Relaxed structures from a DFT study of these cases:
- tetrakis(dimethylamido)hafnium adsorbed on a full inhibitor layer of isopropanol (bound by iPrOH → C3H7O* + ½ H2; 3.4 per nm²) on bare Cu(111)
- the reaction [C3H7O]* + Hf(NMe2)4 → NMe2* + [C3H7O]Hf(NMe2)3 (Hf(NMe2)4 = tetrakis(dimethylamido)hafnium) at a full inhibitor layer of isopropanol (bound by iPrOH → C3H7O* + ½ H2; 3.4 per nm²) on bare Cu(111)
- the reaction Hf(NMe2)4 → C8H23HfN4* + H* (by C-H scission; Hf(NMe2)4 = tetrakis(dimethylamido)hafnium) at a full inhibitor layer of isopropanol (bound by iPrOH → C3H7O* + ½ H2; 3.4 per nm²) on bare Cu(111)
- the reaction Hf(NMe2)4 → Hf(NMe2)3* + NMe2* (Hf(NMe2)4 = tetrakis(dimethylamido)hafnium) at a full inhibitor layer of isopropanol (bound by iPrOH → C3H7O* + ½ H2; 3.4 per nm²) on bare Cu(111)
- tetrakis(dimethylamido)hafnium adsorbed on a full inhibitor layer of isopropanol (bound by iPrOH → C3H7O* + ½ H2; 3.4 per nm²), less one molecule per cell, on bare Cu(111)
- the reaction [C3H7O]* + Hf(NMe2)4 → NMe2* + [C3H7O]Hf(NMe2)3 (Hf(NMe2)4 = tetrakis(dimethylamido)hafnium) at a full inhibitor layer of isopropanol (bound by iPrOH → C3H7O* + ½ H2; 3.4 per nm²), less one molecule per cell, on bare Cu(111)
- the reaction Hf(NMe2)4 → Hf(NMe2)3* + NMe2* (Hf(NMe2)4 = tetrakis(dimethylamido)hafnium) at a full inhibitor layer of isopropanol (bound by iPrOH → C3H7O* + ½ H2; 3.4 per nm²), less one molecule per cell, on bare Cu(111)

They can include metastable forms and reference structures, such as a clean host or a free molecule. Learned potentials proposed many of the starting structures, and made any amorphous part.

A slab (C23Cu108H59HfN4O5), relaxed in r2SCAN+rVV10 with the first 54 atoms held:
200
Lattice="13.0813 0 0 -6.5407 11.3288 0 0 0 30" pbc="T T F"
Cu 2.907 0 6
Cu 7.267 0 6
Cu 11.628 0 6
Cu 0.727 1.259 6
Cu 5.087 1.259 6
Cu 9.448 1.259 6
Cu -1.454 2.518 6
Cu 2.907 2.518 6
Cu 7.267 2.518 6
Cu 0.727 3.776 6
Cu 5.087 3.776 6
Cu 9.448 3.776 6
Cu -1.454 5.035 6
Cu 2.907 5.035 6
Cu 7.267 5.035 6
Cu -3.634 6.294 6
Cu 0.727 6.294 6
Cu 5.087 6.294 6
Cu -1.454 7.553 6
Cu 2.907 7.553 6
Cu 7.267 7.553 6
Cu -3.634 8.811 6
Cu 0.727 8.811 6
Cu 5.087 8.811 6
Cu -5.814 10.07 6
Cu -1.453 10.07 6
Cu 2.907 10.07 6
Cu 1.454 0 8.056
Cu 5.814 0 8.056
Cu 10.174 0 8.056
Cu -0.727 1.259 8.056
Cu 3.634 1.259 8.056
Cu 7.994 1.259 8.056
Cu 1.454 2.518 8.056
Cu 5.814 2.518 8.056
Cu 10.174 2.518 8.056
Cu -0.727 3.776 8.056
Cu 3.634 3.776 8.056
Cu 7.994 3.776 8.056
Cu -2.907 5.035 8.056
Cu 1.454 5.035 8.056
Cu 5.814 5.035 8.056
Cu -0.727 6.294 8.056
Cu 3.634 6.294 8.056
Cu 7.994 6.294 8.056
Cu -2.907 7.553 8.056
Cu 1.454 7.553 8.056
Cu 5.814 7.553 8.056
Cu -5.087 8.811 8.056
Cu -0.727 8.811 8.056
Cu 3.634 8.811 8.056
Cu -2.907 10.07 8.056
Cu 1.454 10.07 8.056
Cu 5.814 10.07 8.056
Cu 6.53 1.244 10.105
Cu 10.903 1.224 10.098
Cu 2.185 1.261 10.103
Cu -0.017 2.494 10.061
Cu 4.362 2.498 10.143
Cu 8.719 2.509 10.07
Cu -2.173 3.789 10.112
Cu 2.189 3.765 10.09
Cu -0.01 5.034 10.11
Cu 4.345 5.013 10.087
Cu 8.709 5.024 10.109
Cu -2.196 6.265 10.117
Cu 2.148 6.264 10.143
Cu 6.541 6.276 10.104
Cu 0.009 7.523 10.092
Cu 8.712 7.528 10.087
Cu 4.354 7.554 10.105
Cu -2.174 8.824 10.084
Cu 2.177 8.802 10.069
Cu 6.534 8.789 10.14
Cu -4.393 10.058 10.096
Cu -0.007 10.068 10.104
Cu 4.364 10.055 10.099
Cu -2.175 11.324 10.099
Cu 2.158 11.322 10.11
Cu 6.522 11.298 10.093
Cu 6.523 3.786 10.155
Cu 0.71 3.689 12.023
Cu -1.468 7.58 12.044
Cu 0.708 1.238 12.089
Cu 9.449 1.256 12.121
Cu 7.303 2.512 12.105
Cu 11.611 2.483 12.107
Cu 9.469 3.73 12.104
Cu 2.86 5.078 12.14
Cu -3.566 6.281 12.149
Cu 5.056 6.288 12.073
Cu 2.867 7.546 12.125
Cu 7.247 7.56 12.139
Cu -3.627 8.817 12.072
Cu 0.743 8.77 12.083
Cu 2.88 10.043 12.091
Cu -3.655 11.308 12.098
Cu 11.578 0.033 12.172
Cu 5.081 1.268 12.173
Cu 2.857 2.42 12.192
Cu 5.129 3.769 12.206
Cu -1.458 4.986 12.243
Cu 7.253 4.973 12.223
Cu 5.015 8.733 12.192
Cu -1.48 10.006 12.171
Cu -5.75 10.068 12.187
Cu 0.806 11.322 12.181
Cu 0.703 6.268 12.298
O 3.532 3.785 13.5
O 8.066 6.343 13.526
O 5.804 10.042 13.506
O -0.692 11.273 13.525
N -0.399 5.562 13.837
H 0.638 3.718 14.122
H -1.331 7.435 14.174
C 0.06 4.467 14.686
C -0.993 6.549 14.731
H -3.332 8.038 14.668
H -4.948 8.742 14.692
H 8.365 3.862 14.799
H 12.246 0.978 14.945
C 3.441 3.865 14.927
H 2.527 5.824 14.885
C 8.181 6.599 14.932
H 0.243 9.162 14.879
C 5.69 10.152 14.928
H 1.43 10.47 14.911
H 3.644 10.777 14.871
C -0.62 11.134 14.947
H 7.869 2.191 15.03
H 4.281 5.841 15.039
H 3.856 9.02 14.952
H 3.778 0.055 15.116
H 0.772 0.241 15.061
H 6.116 7.146 15.109
C -4.311 7.976 15.147
H -2.209 9.71 15.131
H 4.574 2.076 15.202
H 10.325 2.425 15.201
H 2.513 3.356 15.221
H 5.551 3.544 15.168
H -0.787 3.94 15.151
H 8.867 5.848 15.349
H -1.852 6.132 15.275
C 4.239 9.976 15.322
C 0.468 10.142 15.311
C 12.811 0.149 15.384
H 6.192 0.789 15.354
C 3.376 5.319 15.354
H 6.444 5.435 15.418
H 6.279 9.338 15.368
C 4.611 3.116 15.524
C 8.313 3.055 15.533
H 0.706 4.853 15.487
H -0.258 6.89 15.474
C -1.976 10.718 15.48
C 6.82 6.446 15.572
C 9.69 2.706 16.058
H -4.193 8.201 16.21
H 7.658 3.362 16.354
H 3.282 5.403 16.441
H 0.553 10.035 16.396
H 4.114 10.013 16.407
H 12.77 0.235 16.473
H 9.149 0.677 16.592
H 4.595 3.147 16.617
H 6.86 6.644 16.646
H -1.988 10.721 16.574
O 10.268 3.843 16.684
C 9.625 1.549 17.044
H -1.539 7.828 17.12
H 1.059 3.672 17.201
H 1.2 1.916 17.329
H 10.627 1.26 17.375
H 0.88 7.133 17.464
H -2.796 6.81 17.83
H 9.04 1.842 17.921
C 1.026 2.836 17.907
C -1.777 7.185 17.982
N -0.842 6.088 18.122
Hf -1.657 4.214 18.208
C 0.51 6.551 18.325
H 1.191 5.71 18.471
N -0.24 2.807 18.613
H 1.876 2.958 18.597
H 8.292 4.028 18.79
H -1.793 7.827 18.877
H -0.215 0.732 19.028
H 0.59 7.202 19.21
C -0.316 1.701 19.542
C 8.689 4.153 19.799
N 10.132 4.189 19.77
H 11.806 1.704 20.063
H 8.268 5.082 20.215
H 0.483 1.75 20.296
H 8.314 3.324 20.418
H -1.285 4.462 21.03
C -2.379 4.428 21.081
H -2.719 5.382 21.512
H 10.435 3.631 21.79

A slab (C14Cu108H34NO4), relaxed in r2SCAN+rVV10 with the first 54 atoms held:
161
Lattice="13.0813 0 0 -6.5407 11.3288 0 0 0 30" pbc="T T F"
Cu 2.907 0 6
Cu 7.267 0 6
Cu 11.628 0 6
Cu 0.727 1.259 6
Cu 5.087 1.259 6
Cu 9.448 1.259 6
Cu -1.454 2.518 6
Cu 2.907 2.518 6
Cu 7.267 2.518 6
Cu 0.727 3.776 6
Cu 5.087 3.776 6
Cu 9.448 3.776 6
Cu -1.454 5.035 6
Cu 2.907 5.035 6
Cu 7.267 5.035 6
Cu -3.634 6.294 6
Cu 0.727 6.294 6
Cu 5.087 6.294 6
Cu -1.454 7.553 6
Cu 2.907 7.553 6
Cu 7.267 7.553 6
Cu -3.634 8.811 6
Cu 0.727 8.811 6
Cu 5.087 8.811 6
Cu -5.814 10.07 6
Cu -1.453 10.07 6
Cu 2.907 10.07 6
Cu 1.454 0 8.056
Cu 5.814 0 8.056
Cu 10.174 0 8.056
Cu -0.727 1.259 8.056
Cu 3.634 1.259 8.056
Cu 7.994 1.259 8.056
Cu 1.454 2.518 8.056
Cu 5.814 2.518 8.056
Cu 10.174 2.518 8.056
Cu -0.727 3.776 8.056
Cu 3.634 3.776 8.056
Cu 7.994 3.776 8.056
Cu -2.907 5.035 8.056
Cu 1.454 5.035 8.056
Cu 5.814 5.035 8.056
Cu -0.727 6.294 8.056
Cu 3.634 6.294 8.056
Cu 7.994 6.294 8.056
Cu -2.907 7.553 8.056
Cu 1.454 7.553 8.056
Cu 5.814 7.553 8.056
Cu -5.087 8.811 8.056
Cu -0.727 8.811 8.056
Cu 3.634 8.811 8.056
Cu -2.907 10.07 8.056
Cu 1.454 10.07 8.056
Cu 5.814 10.07 8.056
Cu 6.522 1.245 10.103
Cu 10.906 1.22 10.09
Cu 2.184 1.26 10.103
Cu 0.002 2.525 10.108
Cu 4.35 2.5 10.142
Cu 8.712 2.505 10.067
Cu -2.184 3.78 10.096
Cu -0.009 5.013 10.123
Cu 4.344 5.003 10.088
Cu 8.71 5.024 10.097
Cu -2.18 6.252 10.135
Cu 2.183 6.265 10.087
Cu 6.547 6.276 10.11
Cu -0.008 7.547 10.056
Cu 8.714 7.527 10.089
Cu 4.362 7.555 10.1
Cu -2.176 8.817 10.093
Cu 2.175 8.807 10.066
Cu 6.542 8.787 10.144
Cu -4.388 10.054 10.099
Cu -0.013 10.073 10.102
Cu 4.368 10.054 10.097
Cu -2.177 11.321 10.102
Cu 2.154 11.319 10.104
Cu 6.527 11.304 10.096
Cu 2.146 3.764 10.155
Cu 6.519 3.781 10.152
Cu 9.433 1.247 12.112
Cu 0.712 1.257 12.088
Cu 7.291 2.502 12.112
Cu 11.581 2.459 12.06
Cu 9.448 3.722 12.086
Cu 2.85 5.117 12.138
Cu -3.554 6.278 12.132
Cu 5.065 6.291 12.07
Cu 0.729 6.352 12.058
Cu -1.438 7.543 12.088
Cu 2.886 7.569 12.11
Cu -3.617 8.804 12.085
Cu 0.737 8.789 12.086
Cu 2.882 10.05 12.089
Cu -3.656 11.309 12.098
Cu 11.582 0.027 12.174
Cu 5.064 1.267 12.171
Cu 2.835 2.434 12.195
Cu 5.126 3.766 12.209
Cu 7.254 4.957 12.209
Cu 7.265 7.556 12.172
Cu 5.027 8.734 12.183
Cu -1.484 9.986 12.174
Cu -5.738 10.063 12.183
Cu 0.795 11.322 12.176
Cu 0.664 3.781 12.296
Cu -1.463 5.01 12.274
O 3.518 3.815 13.473
O 8.083 6.248 13.512
O 5.819 10.029 13.487
O -0.709 11.262 13.508
N -0.418 4.417 13.897
H -1.374 2.539 14.209
H 0.541 6.295 14.208
H -2.992 7.49 14.721
C -1.015 3.412 14.773
C 0.009 5.512 14.766
C 3.334 3.9 14.892
H 2.862 6.008 14.871
C 8.436 6.127 14.895
H 0.454 9.256 14.858
C 5.816 10.002 14.919
H 1.481 10.7 14.907
C -0.634 11.114 14.933
H 9.101 5.253 14.979
H 3.71 9.564 14.999
H -5.246 10.741 15.048
H 0.053 0.67 15.102
H 2.29 3.616 15.092
H 4.576 5.64 15.058
H -2.04 9.5 15.068
H -2.79 11.097 15.08
H 4.102 11.289 15.098
H 4.04 1.901 15.184
H -4.517 8.257 15.192
H 6.105 8.985 15.22
H 6.048 0.79 15.35
H 5.298 3.139 15.31
H -1.875 3.82 15.325
C 3.571 5.326 15.346
H -0.852 5.99 15.258
C -3.893 7.368 15.331
C 0.562 10.256 15.295
H 6.685 4.979 15.357
C 4.414 10.289 15.418
C -1.934 10.521 15.44
C -6.237 10.988 15.437
H -0.283 3.048 15.511
C 4.258 2.903 15.556
H 0.685 5.152 15.556
H 6.501 6.725 15.605
C 7.188 5.881 15.711
H 3.472 5.415 16.431
H -3.599 7.304 16.382
H 0.653 10.154 16.38
H 4.365 10.238 16.508
H -1.958 10.502 16.533
H -6.2 10.978 16.529
H 4.14 2.91 16.642
H 7.428 5.756 16.77

A slab (C20Cu108H52HfN4O4), relaxed in r2SCAN+rVV10 with the first 54 atoms held:
189
Lattice="13.0813 0 0 -6.5407 11.3288 0 0 0 27.5" pbc="T T F"
Cu 2.907 0 6
Cu 7.267 0 6
Cu 11.628 0 6
Cu 0.727 1.259 6
Cu 5.087 1.259 6
Cu 9.448 1.259 6
Cu -1.454 2.518 6
Cu 2.907 2.518 6
Cu 7.267 2.518 6
Cu 0.727 3.776 6
Cu 5.087 3.776 6
Cu 9.448 3.776 6
Cu -1.454 5.035 6
Cu 2.907 5.035 6
Cu 7.267 5.035 6
Cu -3.634 6.294 6
Cu 0.727 6.294 6
Cu 5.087 6.294 6
Cu -1.454 7.553 6
Cu 2.907 7.553 6
Cu 7.267 7.553 6
Cu -3.634 8.811 6
Cu 0.727 8.811 6
Cu 5.087 8.811 6
Cu -5.814 10.07 6
Cu -1.453 10.07 6
Cu 2.907 10.07 6
Cu 1.454 0 8.055
Cu 5.814 0 8.055
Cu 10.174 0 8.055
Cu -0.727 1.259 8.055
Cu 3.634 1.259 8.055
Cu 7.994 1.259 8.055
Cu 1.454 2.518 8.055
Cu 5.814 2.518 8.055
Cu 10.174 2.518 8.055
Cu -0.727 3.776 8.055
Cu 3.634 3.776 8.055
Cu 7.994 3.776 8.055
Cu -2.907 5.035 8.055
Cu 1.454 5.035 8.055
Cu 5.814 5.035 8.055
Cu -0.727 6.294 8.055
Cu 3.634 6.294 8.055
Cu 7.994 6.294 8.055
Cu -2.907 7.553 8.055
Cu 1.454 7.553 8.055
Cu 5.814 7.553 8.055
Cu -5.087 8.811 8.055
Cu -0.727 8.811 8.055
Cu 3.634 8.811 8.055
Cu -2.907 10.07 8.055
Cu 1.454 10.07 8.055
Cu 5.814 10.07 8.055
Cu 2.171 1.245 10.077
Cu 6.525 1.236 10.113
Cu 10.903 1.227 10.104
Cu -0.002 2.523 10.111
Cu 4.363 2.479 10.112
Cu 8.714 2.506 10.078
Cu 2.167 3.773 10.113
Cu 6.54 3.78 10.105
Cu 10.891 3.764 10.075
Cu 0.001 5.023 10.101
Cu 4.329 5.017 10.103
Cu 8.709 5.031 10.118
Cu -2.207 6.281 10.107
Cu 2.171 6.267 10.106
Cu 6.54 6.281 10.093
Cu 0.003 7.527 10.098
Cu 8.713 7.531 10.094
Cu 4.366 7.559 10.11
Cu -2.173 8.815 10.098
Cu 2.176 8.799 10.076
Cu 6.535 8.798 10.138
Cu -4.385 10.056 10.109
Cu -0.011 10.069 10.101
Cu 4.366 10.06 10.102
Cu -2.172 11.314 10.107
Cu 2.155 11.319 10.115
Cu 6.525 11.309 10.098
Cu 2.888 0.001 12.106
Cu 0.733 1.262 12.098
Cu 9.44 1.256 12.13
Cu 2.904 2.477 12.111
Cu 7.279 2.508 12.098
Cu 11.601 2.506 12.121
Cu 5.067 3.75 12.113
Cu 9.455 3.727 12.112
Cu -1.489 5.004 12.099
Cu 5.051 6.266 12.092
Cu -1.46 7.53 12.113
Cu 2.896 7.557 12.107
Cu 7.247 7.572 12.124
Cu -3.621 8.808 12.094
Cu 0.737 8.781 12.092
Cu 2.879 10.049 12.101
Cu 11.584 0.045 12.164
Cu 5.055 1.291 12.216
Cu 0.667 3.7 12.185
Cu 7.213 4.946 12.179
Cu 2.959 5.012 12.204
Cu -3.563 6.277 12.196
Cu 0.678 6.34 12.16
Cu 5.028 8.741 12.2
Cu -1.487 9.986 12.167
Cu -5.739 10.081 12.191
Cu 0.792 11.32 12.192
O 1.396 5.032 13.484
O 7.956 6.276 13.47
O 5.82 10.074 13.502
O -0.72 11.238 13.516
H 9.241 1.732 14.724
H 6.387 3.009 14.739
H 10.306 4.011 14.703
H 12.117 1.064 14.828
H 6.111 7.601 14.789
H 0.708 0.483 14.9
H 4.958 4.038 14.892
C 1.261 5.115 14.908
H 5.749 5.878 14.894
C 7.848 6.351 14.896
H 1.93 7.163 14.944
H -0.194 8.957 14.854
H 1.201 10.051 14.916
C 5.77 10.248 14.924
H 3.654 10.609 14.913
C -0.716 11.045 14.935
H -4.526 8.379 15.021
H -2.535 9.903 15.002
H 3.756 0.324 15.084
H 0.866 3.01 15.106
H 0.213 5.383 15.112
H -3.242 7.162 15.084
H 4.091 8.91 15.141
H 3.215 5.97 15.2
C 12.777 0.317 15.281
H 4.848 2.336 15.319
H 2.575 3.448 15.258
H 8.12 5.36 15.285
C 6.412 6.663 15.262
C 0.189 9.883 15.298
H 6.23 0.636 15.377
C 5.514 3.211 15.368
C 2.171 6.211 15.427
C -4.26 7.391 15.414
H 6.471 9.527 15.364
C 4.365 9.936 15.403
C -2.139 10.835 15.417
C 1.556 3.755 15.509
C 9.243 1.794 15.83
C 10.306 3.933 15.808
H -1.815 3.469 16.088
H 8.381 1.214 16.186
H 10.15 1.288 16.187
H -2.793 4.95 16.208
N 9.18 3.167 16.285
H 6.286 6.75 16.343
H 12.783 0.463 16.365
H 0.241 9.756 16.383
H 2.064 6.33 16.509
H -4.279 7.428 16.507
H 4.277 10.061 16.485
H -2.178 10.778 16.508
H 1.455 3.777 16.598
N 5.913 3.516 16.717
H 4.206 4.645 17.278
H 4.088 2.905 17.607
Hf 7.717 3.58 17.64
C 4.781 3.76 17.589
H 6.427 0.838 17.821
H 5.114 3.927 18.622
N 8.071 5.337 18.599
H -3.159 6.378 18.627
H 7.583 7.397 18.582
H 6.207 6.287 18.672
H 1.156 11.287 18.692
C 6.987 0.799 18.76
H 10.047 4.621 18.757
N 7.657 2.057 19.009
C 7.236 6.441 19.004
C 9.439 5.487 19.055
H 6.272 0.554 19.561
H 7.222 6.559 20.098
H 9.502 5.568 20.151
H 9.101 1.261 20.343
C 8.335 2.05 20.286
H 8.83 3.007 20.471
H 7.633 1.878 21.117

A slab (C20Cu108H52HfN4O4), relaxed in r2SCAN+rVV10 with the first 54 atoms held:
189
Lattice="13.0813 0 0 -6.5407 11.3288 0 0 0 27.5" pbc="T T F"
Cu 2.907 0 6
Cu 7.267 0 6
Cu 11.628 0 6
Cu 0.727 1.259 6
Cu 5.087 1.259 6
Cu 9.448 1.259 6
Cu -1.454 2.518 6
Cu 2.907 2.518 6
Cu 7.267 2.518 6
Cu 0.727 3.776 6
Cu 5.087 3.776 6
Cu 9.448 3.776 6
Cu -1.454 5.035 6
Cu 2.907 5.035 6
Cu 7.267 5.035 6
Cu -3.634 6.294 6
Cu 0.727 6.294 6
Cu 5.087 6.294 6
Cu -1.454 7.553 6
Cu 2.907 7.553 6
Cu 7.267 7.553 6
Cu -3.634 8.811 6
Cu 0.727 8.811 6
Cu 5.087 8.811 6
Cu -5.814 10.07 6
Cu -1.453 10.07 6
Cu 2.907 10.07 6
Cu 1.454 0 8.055
Cu 5.814 0 8.055
Cu 10.174 0 8.055
Cu -0.727 1.259 8.055
Cu 3.634 1.259 8.055
Cu 7.994 1.259 8.055
Cu 1.454 2.518 8.055
Cu 5.814 2.518 8.055
Cu 10.174 2.518 8.055
Cu -0.727 3.776 8.055
Cu 3.634 3.776 8.055
Cu 7.994 3.776 8.055
Cu -2.907 5.035 8.055
Cu 1.454 5.035 8.055
Cu 5.814 5.035 8.055
Cu -0.727 6.294 8.055
Cu 3.634 6.294 8.055
Cu 7.994 6.294 8.055
Cu -2.907 7.553 8.055
Cu 1.454 7.553 8.055
Cu 5.814 7.553 8.055
Cu -5.087 8.811 8.055
Cu -0.727 8.811 8.055
Cu 3.634 8.811 8.055
Cu -2.907 10.07 8.055
Cu 1.454 10.07 8.055
Cu 5.814 10.07 8.055
Cu 2.168 1.244 10.076
Cu 6.527 1.235 10.109
Cu 10.905 1.231 10.105
Cu -0.002 2.525 10.117
Cu 4.361 2.483 10.105
Cu 8.713 2.507 10.076
Cu 2.165 3.772 10.101
Cu 6.545 3.78 10.104
Cu 10.896 3.766 10.078
Cu 0.003 5.024 10.116
Cu 4.337 5.02 10.091
Cu 8.71 5.031 10.117
Cu -2.204 6.279 10.11
Cu 2.167 6.272 10.102
Cu 6.543 6.281 10.092
Cu 0.005 7.522 10.109
Cu 8.711 7.529 10.094
Cu 4.364 7.56 10.111
Cu -2.174 8.81 10.1
Cu 2.174 8.8 10.077
Cu 6.532 8.798 10.141
Cu -4.39 10.054 10.111
Cu -0.013 10.067 10.106
Cu 4.363 10.062 10.105
Cu -2.176 11.312 10.103
Cu 2.152 11.319 10.115
Cu 6.523 11.308 10.101
Cu 0.728 1.26 12.105
Cu 9.437 1.255 12.121
Cu 2.9 2.476 12.096
Cu 7.277 2.508 12.096
Cu 11.605 2.512 12.135
Cu 9.461 3.729 12.104
Cu 5.079 3.752 12.109
Cu -1.48 5.004 12.118
Cu 2.978 5.015 12.144
Cu 5.061 6.271 12.089
Cu -1.453 7.525 12.121
Cu 2.892 7.559 12.105
Cu 7.24 7.57 12.128
Cu -3.628 8.804 12.092
Cu 0.734 8.778 12.103
Cu 2.868 10.051 12.102
Cu -3.664 11.325 12.099
Cu 11.582 0.054 12.167
Cu 5.047 1.303 12.186
Cu 0.68 3.699 12.198
Cu 7.219 4.947 12.184
Cu -3.56 6.276 12.191
Cu 0.686 6.328 12.203
Cu 5.02 8.742 12.202
Cu -1.495 9.978 12.165
Cu -5.759 10.077 12.205
Cu 0.781 11.32 12.205
O 1.516 4.996 13.485
O 7.975 6.282 13.471
O 5.762 10.074 13.514
O -0.789 11.277 13.49
H 7.146 2.952 14.707
H 8.899 3.148 14.844
H 10.385 0.091 14.873
H 3.624 0.651 14.906
H -0.277 0.959 14.908
H 1.961 2.839 14.948
H -1.398 3.477 14.912
H 3.474 3.764 14.874
C 1.692 4.978 14.907
H 3.366 6.333 14.904
C 7.927 6.391 14.898
H 5.857 6.959 14.884
H -3.553 7.831 14.929
H 7.911 8.543 14.877
H 3.561 9.669 14.915
H -2.816 10.209 14.907
C 5.643 10.23 14.934
C -0.904 11.204 14.916
H 1.786 7.13 15.024
H -0.5 9.092 15.015
H 6.127 5.217 15.074
H -1.595 5.941 15.075
H 0.947 10.112 15.097
H -5.487 11.138 15.115
H 6.059 0.805 15.31
H 8.15 1.597 15.253
C 8.028 2.692 15.325
C 2.468 3.739 15.31
H 0.69 4.93 15.341
H 8.556 5.583 15.301
C 2.367 6.262 15.349
C 8.507 7.731 15.307
C 4.192 10.474 15.305
C -2.367 11.123 15.309
C 0.017 0.021 15.392
C 6.496 6.206 15.359
H 5.968 9.285 15.39
C -0.095 10.025 15.421
C -1.499 3.427 16.012
H 11.083 2.478 16.241
C -1.681 5.824 16.17
H -0.485 3.371 16.439
H 2.56 3.675 16.398
H 2.466 6.294 16.437
H 6.417 6.311 16.443
H 8.519 7.837 16.396
H 4.073 10.517 16.391
H -2.477 11.119 16.397
H -0.039 0.155 16.475
N -2.259 4.549 16.523
H -2.303 6.642 16.541
H -0.119 9.974 16.512
H -0.672 5.956 16.592
N 7.894 3.15 16.686
H 5.794 2.915 16.84
H 6.739 1.518 17.4
C 6.724 2.618 17.351
H 9.671 1.159 17.819
Hf 9.283 4.135 17.786
H 6.665 2.985 18.383
H 7.149 7.329 18.645
H 6.518 5.674 18.682
N 8.606 5.797 18.742
C 10.025 1.352 18.837
H 11.07 1.008 18.9
H -3.397 7.623 18.884
H -2.422 6.161 19.063
C 7.305 6.325 19.07
N 9.892 2.754 19.168
C -3.402 6.601 19.295
H 9.434 0.717 19.515
H 7.165 6.411 20.158
H -3.47 6.684 20.39
C 10.28 3.015 20.536
H 11.33 2.74 20.725
H 10.165 4.075 20.778
H 9.665 2.445 21.25
